Relaxed structures from a DFT study of a free-standing 1.93 nm thick (111) film of TaC (Fm-3m); 15 atomic layers, both faces Ta-terminated

They can include metastable forms, forms that only their symmetry keeps from distorting, and reference structures, such as a clean host or a free molecule. Many lattices were held, and may come from another functional.

A film (7 C and 8 Ta atoms), relaxed in PBEsol:
15
Lattice="3.1587 0 0 1.5793 2.7355 0 0 0 33.1" pbc="T T F"
Ta 1.579 0.912 7.702
C 3.159 1.824 8.83
Ta 0 0 10.129
C 1.579 0.912 11.429
Ta 3.159 1.824 12.74
C 0 0 13.987
Ta 1.579 0.912 15.257
C 3.159 1.824 16.55
Ta 0 0 17.843
C 1.579 0.912 19.113
Ta 3.159 1.824 20.36
C 0 0 21.671
Ta 1.579 0.912 22.971
C 3.159 1.824 24.27
Ta 0 0 25.398

A film (7 C and 8 Ta atoms), relaxed in r2SCAN:
15
Lattice="3.1587 0 0 1.5793 2.7355 0 0 0 33.1" pbc="T T F"
Ta 1.579 0.912 7.626
C 3.159 1.824 8.764
Ta 0 0 10.069
C 1.579 0.912 11.389
Ta 3.159 1.824 12.704
C 0 0 13.962
Ta 1.579 0.912 15.246
C 3.159 1.824 16.55
Ta 0 0 17.854
C 1.579 0.912 19.138
Ta 3.159 1.824 20.396
C 0 0 21.711
Ta 1.579 0.912 23.031
C 3.159 1.824 24.336
Ta 0 0 25.474
